the reaction Zn(C2H5)2F* → Zn(C2H5)F* + C2H5* on Ru(0001)
functional: optB88-vdW//rev-vdW-DF2
remark: this method puts whole depositions too far uphill
reaction energy for separately adsorbed reactants and products: -0.54 eV

the reaction Mo(N(CH3)2)* → Mo(CH3NCH2)* + H* on Mo(111)
functional: RPBE//rev-vdW-DF2
remark: this method puts whole depositions too far uphill
reaction energy for separately adsorbed reactants and products: 0.20 eV